Simulation summary

| crystal | case | theory | remark | binding energy (positive if bound) relative to 4 separate atoms of interstitial H 8.5 Å into the Si (Fermi level at the CBM of Si) [eV] |
|---|---|---|---|---|
| V_Si(H)_4 complex in the near-interface region of Si3N4 on Si(001) | 3.8 Å into the Si from interface 1 | HSE | one site in one model; the defect moves or rebonds away from this site; includes a wider rearrangement of the stack; not checked against measurements | 7.58 |